Sc5PtNi4 [P4/mmm, tetragonal], neutral Pt-on-Sc antisite (site 2 of 3), pure-element reservoirs, 40-atom supercell by r2SCAN+SOC (remark: doubtful: it includes the strain energy of another functional's geometry) → defect formation energy -0.03 eV
HfTi2Ir2PdZnIn2 [Amm2, orthorhombic] by MS2 → density of states within about 0.4 eV of the Fermi level 0.511 states/eV per atom
K2Rh2Se3S [Cm, monoclinic] by hybrid DFT (HSE06) → density 5.167 g/cm³, mean distance to the nearest neighbour 2.650 Å, lattice constant a 15.83 Å, lattice constant b 3.772 Å, lattice constant c 6.530 Å, β of the conventional cell 114.3 °
(010)-oriented ZrMnGe surface [Pnma, orthorhombic], 7.4-Å-thick slab by DFT-PBEsol → density of states within about 0.2 eV of the Fermi level 0.863 states/eV per atom, spin polarisation near the Fermi level -0.96 %, largest spin moment on one atom 3.133 μB
LaYPS [R3m, rhombohedral], neutral Y monovacancy, 52 atoms per supercell by DFT-PBEsol → density of states within about 0.4 eV of the Fermi level 0.299 states/eV per atom
CsCl-type YIn, Hf-for-Y substitution, site fraction 1/16 by DFT-PBEsol → substitution energy 1.28 eV
Rb2PdH4 [P4_2/mnm, tetragonal] by DFT (r2SCAN) → shear modulus (Hill average) 6.62 GPa, Young's modulus (Hill average) 17.26 GPa, elastic constant C11 25.33 GPa, elastic constant C12 11.06 GPa, elastic constant C13 9.53 GPa, elastic constant C33 21.54 GPa
(100)-oriented V5Ge surface [Cmmm, orthorhombic], 8.2-Å-thick slab by SG4 (remark: doubtful: it includes the strain energy of another functional's geometry) → surface energy 2.62 J/m2
NaMoTl2F6 [Fm-3m, cubic] by PBEsol+DMFT → largest lasting moment of a d shell in the paramagnet 2.855 μB, largest instantaneous moment of a d shell 2.954 μB
TaRuP [Pnma, orthorhombic], neutral Ru-on-Ta antisite, pure-element reservoirs, 24-atom supercell by hybrid DFT (HSE06) (remark: doubtful: it includes the strain energy of another functional's geometry) → defect formation energy 1.43 eV
CsRbPbCd2Se4 [Cm] by DFT-PBEsol → volume 31.3 Å³/atom
Ba2AuCu [Pmc2_1, orthorhombic], neutral Cu monovacancy, pure-element reservoirs, 32-atom supercell by DFT-PBEsol → defect formation energy 0.07 eV